First-principles data

amorphous SiO2 surface with an OH density of 4.1 nm⁻², dicarbonyl(cyclopentadienyl)cobalt adsorbed, 1.45 nm² surface unit cell, gas-phase pressure of 10 Pa
functional: transition-state theory on optB88-vdW//r2SCAN+rVV10
remark: not checked against measurements; one patch of a glass that a learned potential made; the slab has a lower form
log10(equilibrium coverage) of the molecularly adsorbed species at 250 °C, as a fraction of sites and with reactions neglected: -3.6